Calculated properties

| Formula | Space group | Case | Functional | Remark | Result |
|---|---|---|---|---|---|
| Ru(CH3NC(CH3)NCH2) surface species on RuAl(110) whose outermost layer consists of Al and Ru atoms | - | - | rev-vdW-DF2 | - | carbon–hydrogen bond length in the adsorbate 1.23 Å; longest C-N bond length in the adsorbate 1.47 Å; C–C bond distance in the adsorbate 1.50 Å; ruthenium–nitrogen bond length in the adsorbate 2.02 Å |
| amorphous Ga2O3 | - | Ga atom (bonded to 5 O; 4.00 Å from the defect) at an O vacancy holding one H (charge -1; as H on metal; the missing O was bonded to 3 Ga; nearest metals Ga at 1.4 Å, Ga at 1.5 Å, Ga at 2.6 Å, Ga at 2.8 Å and Ga at 3.4 Å) | DFT (r2SCAN) | not checked against measurements; a learned potential made the glass; the structure isn't a minimum in HSE06; metals trap two of the electrons; without the cell's charged background, about 0.2 eV higher per unit of positive charge; with the core hole its sign may differ | Ga 1s binding energy shift in the initial-state approximation, relative to the Ga mean in the pristine film -0.01 eV; initial-state Ga 1s core-level shift (CLS) from the same atom's binding energy in the pristine structure -0.17 eV |
| decomposition of chemisorbed or physisorbed CNH2 to surface-bound CNH and H on Co/Si-terminated CoSi2(110) | - | - | r2SCAN+rVV10//rev-vdW-DF2 | the same calculation in rev-vdW-DF2 missed its lab check | transition-state energy relative to the adsorbed reactant 1.03 eV |
| Pt | Fm-3m | vacancy-trapped bromine, vacancy creation plus Br insertion from a Br2 gas reservoir, Br–Pt coordination number 12 | PBEsol on rescaled r2SCAN geometries | not checked against measurements; run without spin, though r2SCAN would give the crystal moments | dissolution energy neglecting zero-point vibrations 2.55 eV; dissolution energy with r2SCAN zero-point correction 2.56 eV |
| (101) face of alpha-cristobalite SiO2 carrying 4.9 hydroxyls per square nanometre as single silanols | - | surface O atom (bonded to Si, and to Sb of the adsorbate; 0.4 Å below the adsorbate-free surface's top heavy atom) beside the adsorbed product of the step O-Sb(NMe2)2* + H2S → O-Sb(NMe2)(SH)* + HNMe2 (earlier: Sb(NMe2)3 binds at O-H and loses NMe2 as HNMe2), coverage 0.61 × 10¹⁴ cm⁻² | r2SCAN+rVV10 | the product may have lower forms | length of the O–Si bond 1.61 Å; O(surface)-Sb(adsorbate) bond distance 1.97 Å |
| Cl-terminated Si(100)-(2×1) (one Cl per dimer atom) | - | C atom (in C13H17HfO; bonded to 3 H and C; one of 2 alike) of reacted Hf(MeCp)2Me(OMe) (split into C13H17ClHfO (with Cl from the slab, with no bond to the surface) and CH3 (on Si)), coverage 0.42 × 10¹⁴ cm⁻² | PBEsol ΔSCF on r2SCAN+rVV10 geometries | not checked against measurements; other products may be lower | core-level C 1s binding-energy shift (relative to C bonded to 3 H and C in gaseous Hf(MeCp)2Me(OMe)) -0.61 eV |
| wurtzite AlN co-doped with Mg (8.33% of cation sites) and Hf (8.33% of cation sites) | - | ε = -3% (biaxial), (0001) film, Al40Mg4Hf4N48 SQS supercell, collective wurtzite-to-wurtzite inversion via the layered-hexagonal geometry | DFT (r2SCAN) | not checked against measurements | activation barrier for ferroelectric switching 561.9 meV per formula unit; energy difference between the reversed and initial states at fixed dopant positions 6.7 meV per formula unit; ½ΔP on switching, c-axis component 140.4 μC cm⁻² |
| zinc selenide ZnSe | - | gold incorporated on the zinc sublattice, total magnetization (μB): 2 for q = +1, 1 for q = 0 | DFT (r2SCAN) | - | generalized coordinate change ΔQ, charge states +1/0 3.67 amu^½ Å; maximum displacement of any atom between the q = +1 and q = 0 geometries 0.17 Å |
| aluminum nitride AlN | - | zinc incorporated on the aluminum sublattice neighboring zinc incorporated on the aluminum sublattice, charge 0, spin 1, about Cs symmetry, nucleus: Zn with 4 N at 1.94 to 2.30 Å, part of the defect, 1.98 Å from the atom with the most spin | hybrid DFT (HSE06) | sensitive to the k-mesh; the isotropic part lacks core polarization | a_iso(⁶⁷Zn) -29.0 MHz; axial component (A∥ − A_iso)/2 of the ⁶⁷Zn hyperfine tensor 3.87 MHz |
| As dangling bond (back-bonded to two Ga and one Al) near the Al2O3/As-terminated GaAs(001) interface | - | 1.0 Å into the GaAs from interface 2, the lower As-terminated (001) face of GaAs against Al2O3, total charge 0, reaction: As-H + H′2 → As-H′ + HH′ | RPBE | one path at one site in one model; not checked against measurements | initial-state energy EIS referenced to the isolated neutral passivated dangling bond and H2(g) 0.76 eV; ΔETS relative to a lone neutral passivated DB and H2 gas 2.25 eV; product-state energy referenced to the isolated neutral passivated defect and gaseous H2 0.59 eV |
| argutite (GeO2) | - | ruthenium incorporated on the germanium sublattice, charge +1, spin 3/2, about D2h symmetry, nucleus: O with 3 Ge at 1.88 to 1.91 Å, 3.45 Å from the atom with the most spin, mean of 4 alike | r2SCAN on HSE06 geometries | in a test radical the isotropic part was over 25% off the all-electron value | isotropic hyperfine interaction with the oxygen-17 nucleus -3.01 MHz; anisotropic ¹⁷O hyperfine coupling constant b (A∥ = a + 2b) -0.72 MHz |
| SiH2Cl adsorbed on Si-terminated tetragonal MoSi2(112) precovered with 3.6 (Cp) per nm² | - | slab cell with a surface area of 1.65 nm² | rev-vdW-DF2 | the search may have missed a lower arrangement of the layer | q_Bader(ads) -0.12 e; ΔΦ (after minus before adsorption) 0.21 eV; highest harmonic wavenumber of the adsorbate 2230 1/cm |
| otherwise H-covered diamond(001)-2×1 | - | reaction Br* + H* → HBr(g) (recombinative desorption) at the two atoms of one dimer (C-Br and C-H), 1.01 nm² cell | r2SCAN+rVV10 | not checked against measurements; the surface rearranged as it relaxed | energy change of reaction, final state = separated products 3.28 eV |
| zinc-blende BP | F-43m | K on B's site | hybrid DFT (HSE06) | not converged with the cell's size; unreliable, as a larger cell changes the relaxation energy greatly | lattice relaxation energy for hole capture by the -1 charge state 0.24 eV; average phonon energy for hole capture in charge state -1 53 meV |
| gaseous B(OEt) | - | name: ethoxoboron | G0W0@ωB97X-D3(BJ)//ωB97X-D3(BJ) | - | binding energy of occupied level 1, counted from the highest, with levels of like energy grouped 9.2 eV; binding energy of occupied level 2, counted from the highest, with levels of like energy grouped 13.0 eV; binding energy of occupied level 3, counted from the highest, with levels of like energy grouped 13.1 eV; binding energy of occupied level 4, counted from the highest, with levels of like energy grouped 14.7 eV; binding energy of occupied level 5, counted from the highest, with levels of like energy grouped 14.7 eV; binding energy of occupied level 6, counted from the highest, with levels of like energy grouped 16.4 eV |
| monolayer of WS2 | - | one impact of a neutral 25 eV Ar atom, incident along the normal, on a line that passes 1.08 Å from S at the top and 1.12 Å from W 1.6 Å below the top, slab at 0 K, depths below the host's highest atom, negative above it | r2SCAN molecular dynamics | one trajectory, not a mean | projectile kinetic energy at 67.4 fs 1.86 eV; projectile kinetic energy at 85.5 fs 3.60 eV; projectile kinetic energy at 100.3 fs 4.51 eV; projectile kinetic energy at 127 fs 5.19 eV; projectile kinetic energy at 140 fs 5.23 eV |
| cluster-model (Si10, H-capped, (111)-like) corner SiF-Si bond under oxidation by H2O2 with HF in aqueous solution | - | 1 mol dm⁻³ preassociated etchant, 3 further water molecules treated explicitly, oxidation in more than one elementary step | ωB97M-V/SMD//B3LYP-D4 | this method missed its lab check; a structure keeps a stray imaginary mode | electronic energy change on forming the intermediate adduct from the isolated reactants 23.5 kJ mol⁻¹ |
| GeSe2 glass | - | one CO molecule, diffusion bottleneck in a single cell, its center 1.98 Å from the closest atom of the guest-free glass, closest contact d(O–Se) = 2.93 Å | rev-vdW-DF2 on r2SCAN+rVV10 geometries | not checked against measurements; a learned potential made the glass | activation energy of permeability (peak of the lowest-barrier path across the glass, gas-phase reference) 0.59 eV; percolation barrier for diffusion through the glass, measured from the deepest site 0.79 eV |
| amorphous indium gallium zinc oxide with an atomic ratio of In:Ga:Zn = 5:1:6 | - | O atom (bonded to 3 In and 1 Zn; 3.89 Å from the defect) at an O vacancy with one H 2.7 Å away (charge -1; as H on metal; the missing O was bonded to 1 In and 3 Zn; the metals nearest to the vacant site are Zn at 1.6 Å, Zn at 1.8 Å, In at 2.0 Å, Zn at 2.2 Å and Zn at 3.1 Å) | DFT (r2SCAN) | not checked against measurements; a learned potential made the glass; it may ionize in a larger cell; metals trap two of the electrons, and in HSE06 such forms are almost never as stable as charge +1; without the cell's charged background, about 0.2 eV higher per unit of positive charge; with the core hole its sign may differ | O 1s binding energy shift in the initial-state approximation, relative to the O mean in the pristine film -0.26 eV; initial-state O 1s core-level shift (CLS) from the same atom's binding energy in the pristine structure -0.07 eV |
| theta-Al2O3 | - | gallium incorporated on the aluminum sublattice neighboring magnesium incorporated on the aluminum sublattice, charge +1, spin 1, on the Al site with 4 O at a mean 1.77 Å and the Al site with 6 O at a mean 1.93 Å, about C1 symmetry, nucleus: O with 2 Al at 1.83 to 1.97 Å and 1 Mg at 2.10 Å, 3.18 Å from the atom with the most spin | DD-PBE0 on HSE06 geometries | - | isotropic hyperfine interaction with the oxygen-17 nucleus -29.2 MHz; anisotropic ¹⁷O hyperfine coupling constant b (A∥ = a + 2b) -64.7 MHz; ¹⁷O quadrupole coupling constant -14.9 MHz; Voronoi spin population of the atom 0.862 electrons |
| Na segregated at the Σ5 (310)[001] symmetric tilt grain boundary in bcc Mo | - | areal solute density 1/0.78 nm⁻² | DFT-PBEsol | only its sign in r2SCAN was checked against measurements | Rice-Wang strengthening energy per solute atom (positive = strengthening, negative = embrittling), solute in its most stable site on either fracture surface -3.61 eV |
| rutile SnO2 | - | scandium incorporated on the tin sublattice, charge 0, spin 1/2, about Cs symmetry, nucleus: Sn with 6 O at 2.04 to 2.07 Å, 4.71 Å from the atom with the most spin | r2SCAN on HSE06 geometries | the isotropic part lacks core polarization | isotropic component of the tin-119 hyperfine tensor 22.9 MHz; axial component b of the tin-119 hyperfine tensor (A∥ = A_iso + 2b) 0.39 MHz |
| H3PO4-assisted Si-N hydrolysis step in aqueous etching of SiCN (modeled by the Si(NH2)3-NHSi(CH3)3 cluster) | - | 1 M etchant, 3 more waters treated explicitly, associative channel | PBE0-D3(BJ)/SMD//B3LYP-D4 | this method missed its lab check; the change with temperature is unreliable; probably overstates the barrier, as another protonated group would leave first; another of the molecules may react from a side branch more easily; rough, as its top isn't a saddle; ωB97M-V's Si-N barriers are far below those from measured etch rates | log10 of the Eyring rate constant per bond (s⁻¹) at 80 °C and 1 M etchant 6.8; log10 of the Eyring rate constant per bond (s⁻¹) at 160 °C and 1 M etchant 8.3 |
| zircon-type HfSiO4 | - | antimony incorporated on the hafnium sublattice, charge 0, spin 1/2, about D2d symmetry, nucleus: Hf with 8 O at 2.11 to 2.27 Å, 3.63 Å from the atom with the most spin, mean of 4 alike | DD-PBE0 on HSE06 geometries | this charge is never the stable one; the isotropic part lacks core polarization | isotropic hyperfine coupling constant of ¹⁷⁷Hf -2.98 MHz; ¹⁷⁷Hf dipolar HFC A_dip (A∥ = A_iso + 2A_dip) -0.11 MHz |